compound, case, method, remark, result
Ta_2/1T-SnS2 (monolayer), "best structure found, including reacted configurations", r2SCAN+rVV10, "this method missed its lab check; it reacts with the surface, and a lower structure may well be missing", energy per atom relative to the bulk metal 0.42 eV; average energy per atom needed to remove all atoms of the cluster from the surface to vacuum as free atoms 7.89 eV
5-atom Al cluster on clean TiSi2(001) in the C54 structure, "lowest-energy geometry found, no chemical reaction with the support", r2SCAN+rVV10, "this method missed its lab check; the thin slab distorts; the surface is metastable, as it has a lower form", "energy per atom relative to the bulk metal -0.05 eV; average energy per atom needed to remove all atoms of the cluster from the surface to vacuum as free atoms 3.79 eV; E_3 + E_2 − EN (adsorbed clusters, N the total number of atoms) 0.26 eV"
a 5-atom Co cluster on α-cristobalite SiO2(101) with 4.9 Si-H per nm², "lowest form found, unreacted with the surface", r2SCAN+rVV10, "this method missed its lab check; may include a change of the surface itself; rests on an intact structure that is metastable against reacting with the surface; the heaped form may be barely stable, or a saddle; the reference is hcp Co, though this method puts fcc lower", energy per atom relative to the bulk metal 2.58 eV
"Al_2 on F-terminated TiN(111), F filling every site of the next N layer", "lowest-energy geometry found, no chemical reaction with the support", r2SCAN+rVV10, this method missed its lab check; rests on an intact structure that is metastable against reacting with the surface; an idealized termination, energy per atom relative to the bulk metal 2.57 eV; average energy per atom needed to remove all atoms of the cluster from the surface to vacuum as free atoms 1.17 eV
Ru_3 on hydroxylated m-HfO2(-111) (2.3 terminal and 2.3 bridging OH groups per nm²), "lowest-energy geometry found, no chemical reaction with the support", r2SCAN+rVV10, this method missed its lab check; rests on an intact structure that is metastable against reacting with the surface, energy per atom relative to the bulk metal 3.16 eV; average energy per atom needed to remove all atoms of the cluster from the surface to vacuum as free atoms 3.51 eV
Re_3 on Si(100)-(2×1) fully terminated by H at one H per dimer atom, "best structure found, including reacted configurations", r2SCAN+rVV10, "this method missed its lab check; may include a change of the surface itself; an atom lies within the surface; it reacts with the surface, and a lower structure may well be missing", energy per atom relative to the bulk metal 2.37 eV; average energy per atom needed to remove all atoms of the cluster from the surface to vacuum as free atoms 5.59 eV
Pd5/Ti(0001), "lowest-energy geometry found, no chemical reaction with the support", r2SCAN+rVV10, "this method missed its lab check; a larger cell may hold a lower, longer shape; the slab's magnetism may be an artefact; this method wrongly makes the bulk metal magnetic", energy per atom relative to the bulk metal -0.81 eV
a 3-atom Pt cluster on bare InP(110), "lowest form found, including any reaction with the surface", PBEsol, "the same calculation in r2SCAN+rVV10 missed its lab check; may include a change of the surface itself; an atom lies within the surface; it reacts with the surface, and a lower structure may well be missing", energy per atom relative to the bulk metal -0.27 eV
Re_3/GaN(10-10) (clean surface), "lowest-energy geometry found, no chemical reaction with the support", rev-vdW-DF2, the same calculation in r2SCAN+rVV10 missed its lab check, energy per atom relative to the bulk metal 3.13 eV; average energy per atom needed to remove all atoms of the cluster from the surface to vacuum as free atoms 4.96 eV
Pd3/Al(111), "lowest-energy geometry found, no chemical reaction with the support", RPBE, the same calculation in r2SCAN+rVV10 missed its lab check; this method wrongly makes the bulk metal magnetic, energy per atom relative to the bulk metal -0.68 eV